First-principles data

| Compound | System | Theory | Remark | Result |
|---|---|---|---|---|
| Cl–H bond scission of HCl* to Cl* + H* over Mo(321) | - | r2SCAN+rVV10//rev-vdW-DF2 | the same calculation in rev-vdW-DF2 missed its lab check; no saddle, as the path falls straight to the products; the top lies below the separated reactants or products | barrier along the proposed path, relative to the adsorbed reactant -0.02 eV; maximum energy along the proposed reaction path, relative to the gas-phase reactant -0.54 eV |
| the reaction AlH(acac)* → Al(acac)* + H* on Ir(111) | acac: acetylacetonate | rev-vdW-DF2 | this method missed its lab check; a stray imaginary mode, so a lower structure may lie near; no saddle was found on the path | barrier along the proposed path, relative to the adsorbed reactant 0.17 eV |
| surface reaction CH2CO_ads → CH2_ads + CO_ads over Ru(0001) | - | r2SCAN+rVV10//rev-vdW-DF2 | the same calculation in rev-vdW-DF2 missed its lab check; no saddle, as the path falls straight to the products | barrier along the proposed path, relative to the adsorbed reactant 0.43 eV; maximum energy along the proposed reaction path, relative to the gas-phase reactant -1.92 eV |